Simulation summary

crystal	symmetry	system	method	static k value
Ga5AlN6	Cmmm, orthorhombic	+2% biaxial strain parallel to (001)	r2SCAN meta-GGA	83.1